formula  system  functional  remark  result
N_Si + H near the Si4O5N2/Si(001) interface  2.1 Å from interface 1 on the Si side  HISS  one site in one model; one charge is only metastable; the passivant doesn't stay bonded at the defect; includes a wider rearrangement of the stack; its depth differs with its charge; the same calculation in HSE06 missed its lab check  Fermi energy relative to the Si VBM at which charge states +2 and 0 are equally stable -0.12 eV; Fermi energy relative to the Si VBM at which charge states 0 and -2 are equally stable 2.39 eV
silicon vacancy close to the Si(111)/Si3N4 interface  7.0 Å into the Si from interface 1, at a site bonded to 4 Si  HSE06 hybrid DFT  one site in one model; one charge is only metastable; a nearby site is lower; a lower state of another sort isn't counted; not converged with the cell's size; this method missed its lab check  Fermi energy relative to the Si VBM at which charge states -1 and -2 are equally stable 1.18 eV; depth of the (-1/-2) transition level below the Si conduction band edge -0.05 eV; ε(-1/-2) − E_VBM, a-Si3N4 2.62 eV; EC − Et (-1/-2, a-Si3N4) 1.82 eV
V_O near an interface of HfO2/SiO2/Si(001)  4.6 Å from the second SiO2/HfO2 interface, numbered 3, into amorphous HfO2, 3 Hf bonded  HSE06 hybrid DFT  one site in one model; a metastable level; this method missed its lab check  Fermi energy relative to the Si VBM at which charge states +1 and 0 are equally stable 0.31 eV; depth of the (+1/0) transition level below the Si conduction band edge 0.81 eV; ε(+1/0) − E_VBM, a-HfO2 3.54 eV; EC − Et (+1/0, a-HfO2) 2.01 eV; ε(+1/0) − E_VBM, a-SiO2 4.17 eV; EC − Et (+1/0, a-SiO2) 3.30 eV
Pt on Si's site near the interface of SiO2 on Si(001) (model 3)  3.4 Å from interface 1 on the Si side  HISS  one site in one model  Fermi energy relative to the Si VBM at which charge states 0 and -1 are equally stable 1.06 eV